Calculated properties

When FeMnV2 (P4/mmm) is calculated with GGA-PBEsol, the formation enthalpy is -0.3 eV/atom.
When Sr2CN2Cl2 (C2/m) is calculated with MACE-MPA-0 (machine-learned potential), the formation enthalpy is -1.7 eV/atom.
When Ga2In2SSe3 (Cm) is calculated with LDA (remark: doubtful: it includes the strain energy of another functional's geometry), the formation enthalpy is -0.6 eV/atom.
When Ga2InAsP2 (P4mm) is calculated with PET-OMAD-S (machine-learned potential), the formation enthalpy is 0.0 eV/atom.